Calculated properties

At the r2SCAN level, an O atom (bonded to 2 In and 1 Zn; 2.84 Å from the defect) at an O vacancy holding one H (charge +1; as H on metal; the missing O was bonded to 1 In, 1 Ga and 2 Zn; nearest metals Ga at 1.9 Å, Zn at 2.0 Å, In at 2.3 Å, Zn at 2.6 Å and Ga at 3.5 Å) in amorphous InGaZnO4 of low density (5.53 g/cm³) (remark: such values missed their lab check; a learned potential made the glass) shows a ¹⁷O quadrupolar coupling constant C_Q of 5.34 MHz and a quadrupole asymmetry parameter η of 0.76.